Computed values

Formula  Case  Method  Remark  Result
low-density amorphous structure of InGaZnO₄ at 5.24 grams per cubic centimetre  Ga atom (bonded to 5 O at 1.83 to 2.04 Å), defect-free, quenched sample 3  r2SCAN with semicore states  such values missed their lab check; a learned potential made the glass  quadrupole coupling C_Q of ⁷¹Ga -27.8 MHz
non-crystalline In-Ga oxide of metal composition In:Ga = 3:1  Ga atom (bonded to 4 O at 1.83 to 1.88 Å) (the lower in coupling of 2 such), defect-free, quenched sample 2  LAK on r2SCAN geometries  such values missed their lab check; a learned potential made the glass  quadrupole coupling C_Q of ⁷¹Ga 6.3 MHz
non-crystalline In-Ga oxide of metal composition In:Ga = 2:1  Ga atom (bonded to 5 O; 2.70 Å from the defect) at interstitial H (charge -1; as a hydroxyl; nearest metals Ga at 2.4 Å, In at 2.4 Å, Ga at 2.4 Å, In at 2.7 Å and Ga at 2.7 Å)  HSE06 on r2SCAN geometries  such values missed their lab check; a learned potential made the glass; the structure isn't a minimum in HSE06; metals trap two of the electrons, and in HSE06 such forms are almost never as stable as charge +1  quadrupole coupling C_Q of ⁷¹Ga -25.2 MHz
In-Ga-Zn oxide (amorphous, 2:1:1 metal atomic ratio)  Ga atom (with a share of the trapped electrons; neighbours O at 1.84, 1.86 and 1.94 Å; nearest metal Ga at 2.47 Å; 2.68 Å from the defect) at an O vacancy holding one H (charge -1; as H on metal; the missing O was bonded to 1 In, 1 Ga and 2 Zn; nearest metals In at 1.8 Å, Zn at 2.0 Å, Zn at 2.3 Å, Ga at 2.7 Å and Ga at 3.5 Å)  HSE06 on r2SCAN geometries  such values missed their lab check; a learned potential made the glass; it may ionize in a larger cell; metals trap two of the electrons, and in HSE06 such forms are almost never as stable as charge +1  quadrupole coupling C_Q of ⁷¹Ga 25.1 MHz; field-gradient asymmetry η 0.38
In-Ga-Zn oxide (amorphous, 4:2:3 metal atomic ratio)  Ga atom (bonded to 4 O; 3.48 Å from the defect) at interstitial H (charge +1; as a hydroxyl; nearest metals In at 2.7 Å, Ga at 2.7 Å, In at 2.8 Å, In at 2.8 Å and Ga at 3.2 Å)  LAK on r2SCAN geometries  such values missed their lab check; a learned potential made the glass  quadrupole coupling C_Q of ⁷¹Ga 14.6 MHz
non-crystalline In-Ga oxide of metal composition In:Ga = 1:5  Ga atom (bonded to 4 O; 2.63 Å from the defect) at interstitial H (charge -1; as a hydroxyl; nearest metals Ga at 2.6 Å, Ga at 2.6 Å, In at 2.8 Å, Ga at 3.1 Å and Ga at 3.1 Å)  LAK on r2SCAN geometries  such values missed their lab check; a learned potential made the glass; metals trap two of the electrons, and in HSE06 such forms are almost never as stable as charge +1  quadrupole coupling C_Q of ⁷¹Ga -14.6 MHz
amorphous In-Ga-Zn oxide (In:Ga:Zn = 1:4:1)  Ga atom (bonded to 5 O; to 4 O without the defect; 3.40 Å from the defect) at interstitial H (charge -1; as H on metal; nearest metals Ga at 1.6 Å, Ga at 2.5 Å, In at 2.7 Å, Ga at 2.9 Å and Ga at 3.4 Å)  LAK on r2SCAN geometries  such values missed their lab check; a learned potential made the glass; usually not the lowest form at this charge  quadrupole coupling C_Q of ⁷¹Ga 12.3 MHz
amorphous Ga-Zn oxide (Ga:Zn = 1:1)  Ga atom (bonded to 3 O and 1 H; to 4 O without the defect; 1.49 Å from the defect) at an O vacancy holding one H (charge -1; as H on metal; the missing O was bonded to 2 Ga and 2 Zn; nearest metals Ga at 1.5 Å, Ga at 1.6 Å, Zn at 1.9 Å, Zn at 2.4 Å and Zn at 2.9 Å)  LAK on r2SCAN geometries  such values missed their lab check; a learned potential made the glass; metals trap two of the electrons, and in HSE06 such forms are almost never as stable as charge +1  quadrupole coupling C_Q of ⁷¹Ga 9.7 MHz
amorphous In-Ga-Zn oxide (In:Ga:Zn = 3:2:1)  Ga atom (with a share of the trapped electrons; neighbours O at 1.87, 1.91 and 1.93 Å; nearest metal In at 2.68 Å; 1.56 Å from the defect) at an O vacancy holding one H (charge -1; as H on metal; the missing O was bonded to 3 In and 1 Ga; nearest metals Ga at 1.6 Å, In at 1.7 Å, In at 2.3 Å, In at 2.5 Å and Ga at 3.7 Å)  DFT-r2SCAN  such values missed their lab check; a learned potential made the glass; it may ionize in a larger cell; metals trap two of the electrons, and in HSE06 such forms are almost never as stable as charge +1  quadrupole coupling C_Q of ⁷¹Ga -19.9 MHz; field-gradient asymmetry η 0.32
In-Ga-Zn oxide (amorphous, 1:1:2 metal atomic ratio)  Ga atom (with a share of the trapped electrons; neighbours O at 1.91, 1.91 and 2.02 Å; nearest metal In at 2.86 Å; 1.4 Å from the defect) at an O vacancy (charge 0; the missing O was bonded to 1 In, 1 Ga and 1 Zn; nearest metals Ga at 1.4 Å, In at 1.8 Å, Zn at 2.4 Å, Zn at 3.2 Å and Zn at 3.3 Å)  LAK on r2SCAN geometries  such values missed their lab check; a learned potential made the glass  quadrupole coupling C_Q of ⁷¹Ga -23.7 MHz; field-gradient asymmetry η 0.70
In-Ga-Zn oxide (amorphous, 1:3:6 metal atomic ratio)  Ga atom (bonded to 4 O; to 5 O without the defect; 2.27 Å from the defect) at an O vacancy (charge +2; the missing O was bonded to 1 Ga and 3 Zn; nearest metals Zn at 2.1 Å, Ga at 2.3 Å, Zn at 2.5 Å, Zn at 2.6 Å and Zn at 3.1 Å)  DFT-r2SCAN  such values missed their lab check; a learned potential made the glass; includes a lasting rearrangement of the glass  quadrupole coupling C_Q of ⁷¹Ga 13.1 MHz; field-gradient asymmetry η 0.80
amorphous Ga₂O₃  Ga atom (bonded to 5 O; 2.66 Å from the defect) at interstitial H (charge -1; as a hydroxyl; nearest metals Ga at 2.2 Å, Ga at 2.7 Å, Ga at 3.0 Å, Ga at 3.2 Å and Ga at 3.3 Å)  HSE06 on r2SCAN geometries  such values missed their lab check; a learned potential made the glass; metals trap two of the electrons, and in HSE06 such forms are almost never as stable as charge +1; includes a lasting rearrangement of the glass  quadrupole coupling C_Q of ⁷¹Ga 17.5 MHz
In-Ga-Zn oxide (amorphous, 1:2:1 metal atomic ratio)  Ga atom (bonded to 4 O; 2.66 Å from the defect) at interstitial H (charge -1; as H on metal; nearest metals Ga at 1.6 Å, Ga at 2.4 Å, Ga at 2.7 Å, Ga at 2.8 Å and Zn at 3.4 Å)  DFT-r2SCAN  such values missed their lab check; a learned potential made the glass; usually not the lowest form at this charge  quadrupole coupling C_Q of ⁷¹Ga 12.9 MHz; field-gradient asymmetry η 0.24
amorphous Ga-Zn oxide (Ga:Zn = 5:1)  Ga atom (bonded to 5 O; 2.44 Å from the defect) at interstitial H (charge -1; as H on metal; nearest metals Ga at 1.6 Å, Ga at 2.4 Å, Ga at 2.9 Å, Ga at 3.0 Å and Zn at 3.1 Å)  LAK on r2SCAN geometries  such values missed their lab check; a learned potential made the glass; usually not the lowest form at this charge  quadrupole coupling C_Q of ⁷¹Ga 18.3 MHz
amorphous In-Ga-Zn oxide (In:Ga:Zn = 1:3:2)  Ga atom (bonded to 4 O; to 5 O without the defect; 2.32 Å from the defect) at an O vacancy (charge +2; the missing O was bonded to 3 Ga; nearest metals Ga at 2.3 Å, Ga at 2.6 Å, Ga at 2.8 Å, Ga at 2.8 Å and Zn at 2.9 Å)  DFT-r2SCAN  such values missed their lab check; a learned potential made the glass  quadrupole coupling C_Q of ⁷¹Ga 21.8 MHz; field-gradient asymmetry η 0.50
non-crystalline Ga-Zn oxide of metal composition Ga:Zn = 2:1  Ga atom (bonded to 4 O; 2.84 Å from the defect) at interstitial H (charge +1; as a hydroxyl; nearest metals Ga at 2.4 Å, Zn at 2.5 Å, Ga at 2.7 Å, Ga at 2.8 Å and Zn at 2.8 Å)  LAK on r2SCAN geometries  such values missed their lab check; a learned potential made the glass  quadrupole coupling C_Q of ⁷¹Ga -21.6 MHz